First-principles data

V_O defect in amorphous Ga-Zn oxide, Ga/Zn = 1/2 by r²SCAN (remark: a learned potential made the glass; not checked against measurements; the RPA puts such levels lower in energy) → standard deviation among sites of the thermodynamic charge transition level (+2/0) 0.28 eV